According to ωB97M-V//ωB97X-D3(BJ), the gas-phase dissociative ionization e⁻ + BCl(NEtMe) → BCl⁺ + NEtMe + 2 e⁻ (remark: not checked against measurements) has a 0 K thermochemical threshold energy of 13.46 eV.

At the DFT-r2SCAN level, the O atom (of those within 4 Å) whose 1s level changes most at interstitial H (charge -1) in a-In–Ga–Zn–O with cation ratio In:Ga:Zn = 2:3:1 (remark: such values missed their lab check; a learned potential made the glass; some sites include a lasting rearrangement of the glass; most sites probably have a lower form) shows a ¹⁷O C_Q magnitude (mean of 8 sites) of 4.27 MHz, a lowest absolute value of C_Q(¹⁷O) across 8 sites of 2.54 MHz, a 8-site maximum of the magnitude of C_Q = eQV_zz/h for O-17 of 6.54 MHz and a 1σ variation over 8 sites in the unsigned ¹⁷O NMR quadrupolar coupling C_Q of 1.16 MHz.